When Mo3AlC2 in P63/mmc (on the lattice of Mo3GaC2) is calculated with DFT-r2SCAN, the elastic stiffness c33 is 383.5 GPa, the elastic stiffness c44 is 128.4 GPa, the Poisson's ratio (Voigt–Reuss–Hill average) is 0.291, the longitudinal sound velocity vl (polycrystalline) is 7.118 km s⁻¹, the aggregate shear-wave velocity VS is 3.862 km s⁻¹ and the elastic Debye temperature θD is 554.8 K.
We ran DFT-r2SCAN on AgIn3P2Te2 in P-4m2 and found that its elastic stiffness c33 is 72.70 GPa, its elastic stiffness c44 is 24.71 GPa, its Poisson's ratio (Voigt–Reuss–Hill average) is 0.325, its longitudinal sound velocity vl (polycrystalline) is 3.872 km s⁻¹, its aggregate shear-wave velocity VS is 1.970 km s⁻¹ and its elastic Debye temperature θD is 212.5 K.
We ran HSEsol on ZrTaC2 in P-3m1 and found that its elastic stiffness c33 is 570.3 GPa, its elastic stiffness c44 is 249.1 GPa, its Poisson's ratio (Voigt–Reuss–Hill average) is 0.201, its longitudinal sound velocity vl (polycrystalline) is 7.578 km s⁻¹, its aggregate shear-wave velocity VS is 4.635 km s⁻¹ and its elastic Debye temperature θD is 671.1 K.
We ran DFT-PBEsol on SrMgSSe in R3m and found that its elastic stiffness c33 is 102.6 GPa, its elastic stiffness c44 is 37.39 GPa, its Poisson's ratio (Voigt–Reuss–Hill average) is 0.267, its longitudinal sound velocity vl (polycrystalline) is 5.039 km s⁻¹, its aggregate shear-wave velocity VS is 2.840 km s⁻¹ and its elastic Debye temperature θD is 329.6 K.